Compound  System  Method  Remark  Result
wurtzite AlN  complex of beryllium at the aluminum position and a nitrogen vacancy, total magnetic moment 1 μB for q = +1 and 0 μB for q = 0  r²SCAN + one-dimensional multiphonon theory with HSE06 coupling  other routes probably dominate; such values missed their lab check badly, and real capture can be far faster  σ_n (direct multiphonon, 300 K, q = +1) 3.6e-24 cm²
an antiparallel bilayer of Bi2Se3 midway between AbCaB CbAcB and AbCaB AcBaC stacking  sites lettered from the bottom, anions in capitals  HSE06-D3(BJ) on r²SCAN+rVV10 geometries  not checked against measurements; sensitive to the layer spacing, which this method didn't relax  energy relative to AbCaB CbAcB stacking 42.94 meV per unit cell